First-principles data

* SiH4 adsorbed on Si-terminated NbSi2(10-12) precovered with 16.9 Nb per nm², 1.53 nm² cell: rev-vdW-DF2 (remark: the surface itself rearranges; the layer rearranges into a lower form than its reference; an adsorbed state may be short-lived; it may split as it lands; the layer is metastable) minimum adsorbate–surface Si–Nb distance 2.54 angstrom, minimum adsorbate–surface H–Nb distance 2.00 angstrom, max. Si-H bond length (adsorbate) 1.84 angstrom